Relaxed structures from a DFT study of the aqueous cleavage of the Ge-O bond of Ge(OH)3-OGe(OH)3 (a cluster model of GeO2) by water; no further explicit waters

They can include metastable forms and fragments. Learned potentials proposed many of the starting structures.

The reactants' complex (2 Ge, 8 H and 8 O atoms, singlet), relaxed in B3LYP-D4 in a continuum of water:
18
pbc="F F F"
O -2.143 0.446 -1.155
Ge -0.88 -0.763 -1.382
O -1.04 -2.167 -0.301
O -1.088 -1.244 -3.069
O 0.733 -0.04 -1.128
Ge 1.624 0.137 0.397
O 3.352 0.342 0.091
O 1.178 1.593 1.28
O 1.223 -1.381 1.254
O -1.551 1.904 1.119
H -1.984 0.981 -0.337
H -0.355 -2.12 0.401
H -0.574 -2.035 -3.3
H 3.762 -0.446 -0.303
H 0.197 1.733 1.269
H 1.377 -1.343 2.213
H -1.819 2.835 1.05
H -2.013 1.568 1.904

The products' complex (2 Ge, 8 H and 8 O atoms, singlet), relaxed in B3LYP-D4 in a continuum of water:
18
pbc="F F F"
O 2.085 0.35 -0.934
Ge 0.616 0.696 -1.858
O 1.225 1.221 -3.431
O -0.396 1.949 -1.129
O -0.438 -0.755 -1.952
Ge -0.564 -0.598 1.774
O -1.147 -1.254 3.308
O -0.95 1.125 1.51
O -1.303 -1.653 0.569
O 1.213 -0.514 1.619
H 1.858 0.045 -0.024
H 0.521 1.363 -4.085
H -0.626 1.721 -0.197
H -0.813 -0.765 4.079
H -1.885 1.329 1.684
H -1.039 -1.383 -0.344
H 1.641 -1.369 1.794
H 0.003 -1.507 -2.383

An intermediate (2 Ge, 8 H and 8 O atoms, singlet), relaxed in B3LYP-D4 in a continuum of water:
18
pbc="F F F"
O -0.803 2.356 2.735
Ge -1.145 0.983 1.664
O -0.822 -0.573 2.464
O -2.884 1.228 1.398
O -0.211 1.103 0.176
Ge 0.552 -0.175 -0.875
O 0.831 -1.392 0.414
O -0.771 -0.473 -2.04
O 1.958 0.771 -1.438
O 1.487 -1.75 -2.167
H 0.129 2.391 3.004
H -0.217 -1.092 1.885
H -3.269 0.541 0.83
H 1.073 -2.264 0.063
H -1.522 0.104 -1.824
H 1.951 1.642 -1.007
H 1.204 -1.692 -3.095
H 2.458 -1.71 -2.188
